First-principles data

DFT (r2SCAN) run on strontium gallium silicide (Sr3Ga2Si3) (Cmcm) finished: ε2 at 0.5 eV excluding the intraband (Drude) term = 37, ε2 at 0.75 eV excluding the intraband (Drude) term = 31, ε2 at 1 eV excluding the intraband (Drude) term = 16, ε2 at 1.25 eV excluding the intraband (Drude) term = 13, ε2 at 1.5 eV excluding the intraband (Drude) term = 9.6, ε2 at 2 eV excluding the intraband (Drude) term = 13
DFT (r2SCAN) run on molybdenum aluminum boride (MoAlB4) (Immm) finished: ε2 at 0.5 eV excluding the intraband (Drude) term = 35, ε2 at 0.75 eV excluding the intraband (Drude) term = 21, ε2 at 1 eV excluding the intraband (Drude) term = 17, ε2 at 1.25 eV excluding the intraband (Drude) term = 14, ε2 at 1.5 eV excluding the intraband (Drude) term = 11, ε2 at 2 eV excluding the intraband (Drude) term = 9.6
r2SCAN+rVV10 shifted to the HSE06 gap run on calcium silver scandium chloride (CaAgScCl6) (P-31c) finished: long-wavelength limit of the optical refractive index n∞ = 1.83, optical permittivity ε_opt = 3.34, refractive index at 589 nm = 1.87, optical anisotropy Δn in the long-wavelength limit = 0.016, double refraction for 589 nm light = 0.015, Abbe value = 30
r2SCAN+rVV10 run on barium zinc protactinium sulfide (Ba2ZnPaS5) (Cmc21) finished: closest Zn–S contact distance = 2.25 Å, closest Pa–S contact distance = 2.66 Å, closest Ba–S contact distance = 3.06 Å
hybrid DFT (HSE06) run on Li2Ge3Br8 (C2/m) finished: calculated energy gap = 3.27 eV
DFT (r2SCAN) run on LaIr2B2 (Fddd) finished: elastic stiffness C11 = 240 GPa, elastic stiffness C12 = 153 GPa, elastic stiffness C13 = 189 GPa, elastic stiffness C22 = 338 GPa, elastic stiffness C23 = 124 GPa, elastic stiffness C33 = 264 GPa
r2SCAN+rVV10 run on C8H13NO3S (P21) finished: heat of formation = -0.33 eV atom⁻¹
r2SCAN shifted to the HSE06 gap + SOC run on ZrRb2At6 (Fm-3m) finished: long-wavelength limit of the optical refractive index n∞ = 2.45, optical permittivity ε_opt = 5.98, refractive index at 589 nm = 2.73, lowest photon energy with direct absorption coefficient α_dir ≥ 1 μm⁻¹ = 1.58 eV, calculated absorption onset energy minus bandgap = 0.00 eV, lowest photon energy with direct absorption coefficient α_dir ≥ 10 μm⁻¹ = 1.80 eV
r2SCAN+rVV10 run on Zr2CBi2 (R-3m) finished: (Vxx − Vyy)/Vzz at the Bi site = 0.00, magnitude of CQ(Bi) = 907 MHz, frequency of the uppermost Bi NQR line = 151 MHz
DFT (r2SCAN) run on Zr6P2O (C2/m) finished: ε1 at 633 nm = 1.5, ε2 at 633 nm = 21
DFT (r2SCAN) run on Mg6Pt5 intermetallic (Cmmm) finished: heat of formation = -0.83 eV atom⁻¹
r2SCAN+rVV10 run on thallium praseodymium scandium telluride (Tl2PrScTe4) (P2/m) finished: m*_DOS (electrons) = 1.5 m0, CB effective density of states at 300 K = 4.6e+19 per cm³, energy offset of the second conduction band from the first = 0.19 eV, effective mass (holes) = 0.20 m0, hole DOS mass mdh = 0.20 m0, VB effective density of states at 300 K = 2.3e+18 per cm³
r2SCAN+rVV10 run on KCs2SbBr6 (P21/c) finished: volume per atom = 38.8 Å³/atom
DFT (r2SCAN) run on Ca3Pd4As4 (Pmmm) finished: DOS at the Fermi level = 0.34 per eV per atom
r2SCAN+U shifted to the HSE06 gap run on francium thallium vanadium fluoride (Fr2TlVF6) (R-3m) finished: long-wavelength limit of the optical refractive index n∞ = 1.64, optical permittivity ε_opt = 2.68, refractive index at 589 nm = 1.65, Abbe value = 56, lowest photon energy with direct absorption coefficient α_dir ≥ 1 μm⁻¹ = 5.47 eV, calculated absorption onset energy minus bandgap = 1.79 eV
r2SCAN+rVV10 shifted to the HSE06 gap run on CsNaPtAs2 (Cmcm) finished: na(589 nm) = 3.99, refractive index for 589 nm light polarised parallel to the b-axis = 4.49, refractive index along the c axis at 589 nm = 4.71